wurtzite AlN (space group P63mc), Sc on Al's site
functional: r2SCAN meta-GGA
Sc–N nearest-neighbour bond length for charge +1: 2.02 angstrom
Sc displacement from the ideal lattice site, charge state +1: 0.12 angstrom
Sc–N nearest-neighbour bond length for charge 0: 2.05 angstrom
Sc displacement from the ideal lattice site, charge state 0: 0.06 angstrom